Cu2InGaO4 (P-3m1) (at 3 GPa) was studied in PBEsol, where its volume equals 12.0 Å³ per atom.
TaWS3Te (P3m1) was studied in PBE+D3(BJ), where its volume equals 19.6 Å³ per atom.
CuHfN2 (P3m1) was studied in PET-MAD-S 1.6 (machine-learned potential), where its volume equals 11.5 Å³ per atom.
Within r2SCAN, RuCo2NiSi8 (R3m) (ε_[11-20] = -3%, uniaxial) is found to have a volume of 13.1 Å³ per atom.